Calculated properties

crystal & symmetry & method & result \\
\hline
Ge3As2Te6 & Cm & rev-vdW-DF2 & average volume per atom 27.6 Å^3/atom \\
MgW$_{2}$C$_{3}$ & P6$_{3}$/mmc, #194 & r²SCAN & shear modulus of elasticity 132 GPa; tensile modulus 338 GPa \\
Y$_{2}$Zr$_{2}$N$_{3}$ & C2/m, #12 & r²SCAN & relative width of the superconducting gap distribution on the Fermi surface in r2SCAN, with any spin-orbit coupling correction 177 %; clean-limit λ$_{L}$ (r2SCAN, SOC-corrected where applicable) 85 nm; clean-limit coherence length (r2SCAN, with any SOC correction) 899 nm; λ⟨ω²⟩ (r2SCAN, with any SOC correction) 503 meV²; electron-phonon-coupling-weighted log-average phonon energy 29.1 meV \\
CuTiO3 & Cc & r2SCAN+U & formation energy -2.23 eV/atom \\